FeRh₄ZnAl₂ (P4/mmm, No. 123); DFT (r2SCAN); principal component of the electric field gradient at the iron site 1.00 ×10²¹ V/m²; Fe-site field-gradient asymmetry parameter 0.00; principal component of the electric field gradient at the rhodium site 1.29 ×10²¹ V/m²; Rh-site field-gradient asymmetry parameter 0.16; principal component of the electric field gradient at the zinc site -0.06 ×10²¹ V/m²; Zn-site field-gradient asymmetry parameter 0.00
PbCu₂F₆ (C2/m, No. 12); r2SCAN+U; distance between the nearest copper and fluorine atoms 1.91 Å; distance between the nearest lead and fluorine atoms 2.45 Å
(C4H4N2)(C2I2F4) (P-1); r2SCAN+rVV10; G-modulus 6.1 GPa; elastic modulus (E) 15.7 GPa; transverse contraction ratio 0.29; volumetric mass density 2.84 g/cm^3; K 10.3 GPa; universal anisotropy index A^U 5.5
Ba₂Cu₆GaSi (R3̄m, No. 166); DFT (r2SCAN); average Bader charge of Ba 1.22 e; average Bader charge of Cu -0.32 e; average Bader charge of Ga -0.35 e; average Bader charge of Si -0.14 e